First-principles data

IrPt (space group R-3m), biaxially strained by -1.5% in the (10-10) plane | DFT-LDA | average DOS within approximately ±0.2 eV of the Fermi level: 1.187 states/eV per atom | mean carrier speed at the Fermi energy: 5.298 10⁵ m/s | strain-induced change in total energy: 11.08 meV/atom | mean in-plane normal stress in the tension-positive convention: -8.909 GPa
Pb2CdSSe2 (space group Immm) | MACE-MPA-0 (machine-learned potential) | bulk modulus: 47 GPa
FeCo2 (space group R3m), biaxially strained by +3% in the (10-10) plane | DFT (PBEsol) | average DOS within approximately ±0.2 eV of the Fermi level: 1.077 states/eV per atom | maximum spin magnetic moment on a single atom: 2.778 Bohr magnetons | mean in-plane normal stress in the tension-positive convention: 8.551 GPa
PdBr2 (space group C2/c) | PBE+D3(BJ) | shortest bond length from Pd to its first coordination sphere: 2.453 Å | maximum first-shell Pd–neighbour separation r_max: 2.454 Å